First-principles data

- MoSSe (space group #44), two-dimensional crystal, 2-layer slab: optB88-vdW electron affinity χ 4.3 eV
- MgZn3O4 (space group #38), (010) face, 11.9-Å-thick slab: WC (remark: doubtful: it includes the strain energy of another functional's geometry) surface energy γ 2.9 J/m2
- Hf2CO (space group #166), neutral oxygen self-interstitial, simulation box of 28 atoms: PBE N(E) within ~0.4 eV of E_F 0.217 states/eV per atom
- SiGe5N8 (space group #6), neutral vacant germanium site (site 3 of 5), simulation box of 28 atoms: PBEsol (remark: doubtful) highest spin magnetic moment among all atomic sites 0.695 μB
- Rh3Pb2Se2 (space group R-3m), neutral Se vacancy, 28-atom cell: r2SCAN N(E) within ~0.4 eV of E_F 0.509 states/eV per atom
- Rb2LiInCl6 (space group Fm-3m): r2SCAN+D3(BJ) ΔE_f -2.0 eV/atom
- AgCu2 (space group #164): PBEsol N(E) within ~0.2 eV of E_F 0.288 states/eV per atom, average v_F 11.24 10⁵ m/s
- BiSbSTe2 (space group #12), two-dimensional crystal, 2-layer slab: PBE+D3(BJ) ionization potential 4.9 eV
- SiGe (space group #8): PBEsol theoretical largest E_g near the Fermi energy 0.385 eV, theoretical electronic gap between occupied and empty levels 0.385 eV; vs measured: Si0.5Ge0.5 (alloy, amorphous): optical gap = 1.43 eV (film, hydrogenated a-Si,Ge:H, about 50 at.% Ge, magnetron sputtered, Tauc plot)
- Zn3STe2 (space group #8), (010) face, 12.6-Å-thick slab: HSE06@PBE electron affinity χ 3.5 eV
- TaMnGe4 (space group #12): PET-OMat-S (machine-learned potential) (remark: without LO-TO splitting) highest-frequency Γ mode without LO–TO splitting 243 cm⁻¹
- GaB5Sb2As4 (space group #8): MACE-MPA-0 (machine-learned potential) ΔE_f 0.2 eV/atom
- GeTe, two-dimensional crystal: LDA hole effective mass (harmonic mean over directions) 0.077 m0
- BN, two-dimensional crystal: HSE06 ionization potential 6.6 eV
- Sn3Si2GeO12 (space group #3): MACE-MPA-0 (machine-learned potential) Debye temperature Θ_D from the average sound velocity 289.8 K
- WO2 (space group #14): PBEsol (remark: doubtful: it includes the strain energy of another functional's geometry) ΔE_f -1.7 eV/atom; vs measured: formation enthalpy = -590 kJ/mol, or -2.04 eV/atom (monoclinic)